HfZr2TiS8 (hafnium zirconium titanium sulfide) (Pmm2) was studied in DFT (PBE), where its net moment equals 0.02 μB per atom.